Simulation summary

compound; symmetry; case; functional; remark; result; expt.
Pb5ZnSTe5; P3m1, No. 156; -; PBEsol; -; electron effective mass 0.40 mₑ; -
Ti2CoVSi2; R3m, No. 160; -; r2SCAN; -; bulk modulus 150 GPa; -
VRh; Pmma, No. 51; on the lattice of TaRh; r2SCAN; -; bulk modulus 112 GPa; -
Ag2CuInS4; Aem2; -; PET-OMat-S (machine-learned potential); -; cell volume per atom 22.5 A^3/atom; -
C6Br6; P2_1/c, No. 14; -; r²SCAN+D3(BJ); -; calculated direct band gap 2.688 eV; -
Zr3Bi2P; Cmcm, No. 63; -; PBEsol; -; "density of states N(E) averaged over approximately EF ± 0.4 eV 0.556 states/eV per atom; GH 65.45 GPa; Young's modulus E in the Hill approximation 164.0 GPa; VRH Poisson's ratio 0.253; longitudinal sound speed in the polycrystalline material 4.659 km/s; transverse elastic wave velocity in the polycrystal 2.680 km/s"; -
10H-ZnS; P6_3mc, No. 186; +1.5% shear strain between [11-20] and [1-100]; GW (G₀W₀@r²SCAN); doubtful: the k-mesh, or the interpolation on it, may be too coarse; calculated bandgap energy 3.56 eV; unstrained ZnS (phase not stated): band gap 3.7 eV (0 K)
HfTa3Zn8; P3m1; -; r2SCAN; -; density of states N(E) averaged over approximately EF ± 0.4 eV 0.688 states/eV per atom; -